rev-vdW-DF2 gives SiICH2CHCH2* on NiSi(010) (Ni/Si termination, cell with b < a < c) a Si-I bond length within the adsorbate of 2.68 Å.
DFT (r2SCAN) predicts that wurtzite AlN with Sc on 33.3% of the cation sites ((0001) film at 0% biaxial strain, one quasi-random Al32Sc16N48 cell) (remark: the same calculation in r2SCAN+rVV10 missed its lab check) has an electromechanical coupling kt² of 19.4 %.
optB88-vdW//rev-vdW-DF2 gives surface decomposition of C2H4* to CH2CH* + H* on the Al termination of Al3Ti(110) (remark: the same calculation in rev-vdW-DF2 missed its lab check) an activation barrier from the adsorbed reactant of 0.88 eV and an energy of the transition state relative to the gas-phase reactant of 0.38 eV.
RPBE//rev-vdW-DF2 gives loss of a C atom from CH2C* to the Al/Co-terminated CoAl(110) surface, leaving CH2* + C* (remark: not checked against measurements) a reaction energy (each species adsorbed separately) of 0.87 eV.
TASK on r2SCAN geometries predicts that P63mc 4H-SiC with 2.08% As occupancy of the C sublattice (1.0×10²¹ cm⁻³) (neutral dopant in a periodic supercell, hexagonal site with 4 Si neighbors, undoped r2SCAN lattice parameters, 3m site symmetry, without SOC) (remark: not checked against measurements) has a theoretical band gap of the undoped host of 2.954 eV.
r2SCAN-D4//ωB97X-D3(BJ) predicts that gaseous aniline (remark: this method's mean absolute error is over its lab check's limit) has a vertical ionization energy of 7.77 eV.
HISS predicts that As on Si's site in β-Si3N4 [P63/m] (net spin 1 μB at charge -2 and 0 μB at charge -3) (remark: it has rearranged away from the named sites; one charge is never the lowest (negative U); such barriers missed their lab check, and real ones can be far lower) has a classical capture barrier from the configuration-coordinate curves (electron capture at charge -2) of 0.00 eV and a Marcus capture barrier (electron capture at charge -2) of 0.00 eV.
ωB97M-V//ωB97X-D3(BJ) gives Cl⁻ formation from gas-phase SiClBr3⁻ by neutral loss of SiBr3 (remark: not checked against measurements) a dissociation energy at 0 K of 2.11 eV.
r2SCAN + one-dimensional multiphonon theory with HSE06 coupling gives Pd incorporated on the Zn sublattice (Pd_Zn) in zinc oxide (ZnO) (total spin moment of 3 μB in the +1 charge state and 2 μB in the 0 charge state) (remark: from an extrapolated curve; other routes probably dominate; such values missed their lab check badly, and real capture can be far faster) a direct multiphonon capture cross-section at 300 K (electron capture at charge +1) of 1.9e-16 cm².
ωB97X-D3(BJ) predicts that gaseous GaCl2(OH)⁺ (doublet, cation of: dichloro(hydroxo)gallium) has a highest Hirshfeld spin population on one Cl atom of 0.36 and a Hirshfeld spin population on the hydroxo ligand of 0.64.
r2SCAN+rVV10 predicts that a free-standing (101) film of 6 cation layers cut from polar orthorhombic (Pca21) ZrO2 (polar axis c, bare) (remark: not checked against measurements; it may have no barrier to the lower form; only metastable; the k-mesh can miss a band edge) has an ionisation energy (polarization's positive face) of 5.00 eV, an ionisation energy (polarization's negative face) of 6.48 eV, an electron affinity (polarization's positive face) of 1.96 eV, an electron affinity (polarization's negative face) of 3.44 eV and a theoretical band gap (counting any surface states) of 3.04 eV.
rev-vdW-DF2 predicts that Al(CH3)Cl2 on Ni(111) (remark: this method missed its lab check on binding energies; a bond is so stretched that an adsorbate may be little more than its pieces; some starts fell apart, so it may be short-lived) has a harmonic free energy of adsorption at 10 Pa (200 °C) of -0.52 eV, a harmonic free energy of adsorption at 10 Pa (300 °C) of -0.27 eV and a harmonic free energy of adsorption at 10 Pa (400 °C) of -0.02 eV.
RPBE//r2SCAN+rVV10 gives the reaction O(surface) + F2(g) → 2 F(surface) + 1/2 O2(g) on fluorinated MgO(111), with 13.1 bridging F per nm², after replacing 4.4 O per nm² by 2 F each (0.92 nm² cell) (remark: not checked against measurements; a rebuilt layer, which a real surface needn't reach) a mean reaction energy (from zero up to this coverage) of -4.69 eV.
DFT (r2SCAN) predicts that defect complex V_O + 2 Cl near the heterointerface of an amorphous HfO2 film on amorphous In2O3 (0.6 Å into the a-In2O3 from interface 1) (remark: one site in one model; shallow levels aren't counted; includes a wider rearrangement of the stack) has a stable charge with the Fermi level at the VBM of amorphous In2O3 of 2 e and a stable charge with the Fermi level at the CBM of amorphous In2O3 of 0.00 e.
HSE06-D3(BJ)//r2SCAN+rVV10 gives an inhibitor layer of benzotriazole (bound by benzotriazole + OH* → C6H4N3* + H2O) on a-SiO2 with a surface OH coverage of 4.1 per nm² (slab cell with a surface area of 1.45 nm²) (remark: r2SCAN+rVV10 missed its lab check on layers' densities and losses; one patch of a glass that a learned potential made; the slab has a lower form) a reaction energy per added molecule (from 0 to 0.7 per nm²) of 0.04 eV and a reaction energy per added molecule (from 0.7 to 1.4 per nm²) of 0.11 eV.
r2SCAN-D4//ωB97X-D3(BJ) predicts that gaseous SiH2(PMe3) (name: dihydrido(trimethylphosphine)silicon) (remark: not checked against measurements) has a vertical ionization energy of 7.17 eV and an adiabatic ionization energy of 6.47 eV.